## MgPdTeO6 (P42nm)
NEVPT2 results
d–d excitation energy to the ³T_2(F) state of nickel(II): 1.25 eV
Ni²⁺ ³T_1(F) absorption band energy: 2.11 eV
E(³T_1(P)) of Ni²⁺: 3.67 eV

## brannerite-type MgV2O6 (C2/m)
NEVPT2 results
d–d excitation energy to the ³T_2(F) state of nickel(II): 0.94 eV
Ni²⁺ ³T_1(F) absorption band energy: 1.63 eV
E(³T_1(P)) of Ni²⁺: 3.28 eV

## magnesium chromate (Pnma)
NEVPT2 results
d–d excitation energy to the ³T_2(F) state of nickel(II): 0.97 eV
Ni²⁺ ³T_1(F) absorption band energy: 1.72 eV
E(³T_1(P)) of Ni²⁺: 3.34 eV

## HgCdHf2O6 (R3)
NEVPT2 results
d–d excitation energy to the ³T_2(F) state of nickel(II): 0.68 eV
Ni²⁺ ³T_1(F) absorption band energy: 1.18 eV
E(³T_1(P)) of Ni²⁺: 2.90 eV

## MgTiTeO6 (P42nm), ion: Ni2+, site: Mg
NEVPT2 results
d–d excitation energy to the ³T_2(F) state of nickel(II): 1.09 eV
Ni²⁺ ³T_1(F) absorption band energy: 1.85 eV
E(³T_1(P)) of Ni²⁺: 3.45 eV

## zinc tantalate (P-3)
NEVPT2 results
d–d excitation energy to the ³T_2(F) state of nickel(II): 0.68 eV
Ni²⁺ ³T_1(F) absorption band energy: 1.17 eV
E(³T_1(P)) of Ni²⁺: 2.91 eV

## Ba5SrMg2Si4O16 (P2)
NEVPT2 results
d–d excitation energy to the ³T_2(F) state of nickel(II): 0.90 eV
Ni²⁺ ³T_1(F) absorption band energy: 1.54 eV
E(³T_1(P)) of Ni²⁺: 3.19 eV

## ZnPdO3 (R-3)
NEVPT2 results
d–d excitation energy to the ³T_2(F) state of nickel(II): 0.99 eV
Ni²⁺ ³T_1(F) absorption band energy: 1.68 eV
E(³T_1(P)) of Ni²⁺: 3.28 eV

## Zn2Ti3O8 (P63mc)
NEVPT2 results
d–d excitation energy to the ³T_2(F) state of nickel(II): 0.99 eV
Ni²⁺ ³T_1(F) absorption band energy: 1.68 eV
E(³T_1(P)) of Ni²⁺: 3.30 eV

## LiNbO3-type zinc metagermanate (R3c)
NEVPT2 results
d–d excitation energy to the ³T_2(F) state of nickel(II): 1.05 eV
Ni²⁺ ³T_1(F) absorption band energy: 1.79 eV
E(³T_1(P)) of Ni²⁺: 3.36 eV

## HgCdO2 (R-3m)
NEVPT2 results
d–d excitation energy to the ³T_2(F) state of nickel(II): 0.97 eV
Ni²⁺ ³T_1(F) absorption band energy: 1.64 eV
E(³T_1(P)) of Ni²⁺: 3.27 eV